Calculated properties

| Formula | System | Method | Remark | Result |
|---|---|---|---|---|
| Cl occupying the oxygen site in a-InGaZnO4 | - | DD-PBE0 | a learned potential made the glass; not checked against measurements; a lower hop is often missed; one hop doesn't show how mobile it is | standard deviation across sites of the lowest single-hop activation energy of Cl, charge +1 0.87 eV |
| Si3Ge (P-4m2) with Tl on 4.17% of the Si sites (1.5×10²¹ cm⁻³) | ordered alloy, periodic array of neutral dopants, site beside 2 Si and 2 Ge, at the undoped r2SCAN lattice, site symmetry mm2, no spin-orbit coupling | TASK on r2SCAN geometries | not checked against measurements; another form is close in energy, and other methods may prefer it | doping shift ΔEv of the lowest-energy component of the split VB edge -0.894 eV; spectral weight of the lowest VBM-derived level 9 %; shift of the second-lowest VBM sublevel (doped − undoped) 0.319 eV; SW of the 2nd-lowest VBM sublevel 41 %; doping-induced energy shift of the 3rd-lowest sublevel of the split valence band edge 0.407 eV; spectral weight of the third-lowest level into which the valence band edge splits 39 % |
| a-HfO2 (6.7 OH/nm²) | O atom (in C9H21O3Ti; bonded to C and Ti; accepting an H bond from O; one of 2 alike) of the adsorbed product of the step O-H* + Ti(OiPr)4 → O-Ti(OiPr)3* + iPrOH, coverage 0.84 per nm² | PBEsol ΔSCF on r2SCAN+rVV10 geometries | its lab check passed, but had no case like this; one small patch, and a learned potential made the glass; the product may have lower forms | BE(O 1s) relative to E_vac of the surface prior to adsorption (single-line experimental calibration) 535.46 eV; O 1s binding energy shift relative to the substrate peak 0.95 eV |
| the reaction Ru(acac)2(CO)2* → Ru(CH3C(O)CHC(CH2)O)(acac)(CO)2* + H* on Ru(0001) precovered with 5.7 CO per nm² | 1.59 nm² cell, acac: acetylacetonate | harmonic transition-state theory on RPBE//rev-vdW-DF2 | any barrier to entering the layer is left out; may be too fast, as any rise to the separated fragments isn't counted | log10 of the probability of reaction per impinging gas molecule at 300 °C, provided the layer does not block it -26.6 |
| Al(iPr-amd)(CH3)2 adsorbed on Co(0001) | iPr-amd: N,N'-diisopropylacetamidinate | r2SCAN+rVV10//rev-vdW-DF2 | the same calculation in rev-vdW-DF2 missed its lab check; some starts fell apart, so it may be short-lived | ΔE_ads (negative for stable adsorption) -1.31 eV; formation energy referenced to solid Al and gas-phase CH4, NH3 and H2 6.33 eV |
| hydroxylated (101) face of α-cristobalite SiO2 with 4.9 OH nm⁻² present as single silanols | band of the O-H stretch of OH bonded to Si (one mode per cell) at the reacting site after the step O-HfBr3* + H → O-HfBr2* + HBr (earlier: HfBr4 binds at O-H and loses Br as HBr), 1.6 nm² cell | rev-vdW-DF2 | such values missed their lab check in r2SCAN+rVV10; the product may have lower forms | harmonic vibrational wavenumber ν̃ 3691 1/cm |
| GaN | Ca_Ga–Sn_Ga center, charge 0, atom: Ca with 4 N at 2.21 to 2.26 Å, part of the defect | r²SCAN | - | ground-state Bader charge of Ca 1.43 e |
| orthorhombic Hf0.5Zr0.5O2 between TiN(111) electrodes with 5.6 more O per nm² | Ti atom (bonded to 1 C at 2.09 Å and 5 N at 2.10 to 2.17 Å; bonded to the added C; 2.3 Å into the electrode from the electrode's outer plane that the polarization points towards) at C on N's site (1.1 Å into the electrode from the electrode's outer plane that the polarization points towards) in a stack | r2SCAN ΔSCF | atoms' shifts narrowly missed their lab check; one small model of the interface; the oxide has a head-to-head domain wall | Fermi-level-referenced Ti 2p3/2 binding energy (calibrated with one measured line) 455.08 eV; ΔEB(Ti 2p) relative to the electrode-interior average without the defect -0.07 eV |
| a free-standing (110) film of 6 cation layers cut from rutile (P42/mnm) SnO2 | 2×1 cell, bare, doped with 1 Ti for Sn per 43 Å² cell, dopants in the outermost cation layer | PBEsol on r2SCAN+rVV10 geometries | not checked against measurements | solution energy (taking up rutile TiO2 and giving off rutile SnO2) -0.198 eV per Ti; doping-induced change in the vacuum level difference (dopant-side surface minus opposite surface) -0.50 eV |
| bare AlN(10-10) | N atom (in C10H24N3W; bonded to C and W, and to Al of the surface) of reacted W(NtBu)2(NMe2)2 (split into C10H24N3W (on Al and N) and C2H6N (on Al)), coverage 0.59 per nm² | r2SCAN ΔSCF on r2SCAN+rVV10 geometries | its lab check passed, but had no case like this; other products may be lower | BE(N 1s) relative to E_vac of the surface prior to adsorption (single-line experimental calibration) 402.53 eV; N 1s binding energy shift relative to the substrate peak 1.43 eV; initial-state part of BE(N 1s) − BE(substrate N 1s) 1.86 eV; N 1s XPS shift due to final-state effects, measured from the substrate's own peak -0.43 eV |
| amorphous oxide with a metal composition of In:Ga:Zn = 1:3:6 | O atom (bonded to 4 Zn; 3.88 Å from the defect) at an O vacancy (charge +2; the missing O was bonded to 1 Ga and 3 Zn; nearest metals Zn at 2.2 Å, Ga at 2.3 Å, Zn at 2.5 Å, Zn at 2.6 Å and Ga at 3.1 Å) | r²SCAN | such values missed their lab check; a learned potential made the glass; includes a lasting rearrangement of the glass | ¹⁷O quadrupole coupling C_Q (eQV_zz/h) 2.28 MHz; EFG tensor asymmetry 0.36 |
| thermal ALD of Rh on Rh(100) from Rh(cod)Cp, then H2O | doses: 10 Pa for 2 s then 100 Pa for 10 s, with 5 s purges, cod: 1,5-cyclooctadiene | a mean-field microkinetic model on r2SCAN+rVV10//rev-vdW-DF2 (worse than guessing on published processes) | this model missed its lab check; the model has no sink for the precursor's carbon, so any that stays limits growth; saturation is unsure, as dense layers rebuild the surface | lower bound of the atomic layer deposition temperature window, scanned over 50–400 °C 300 °C |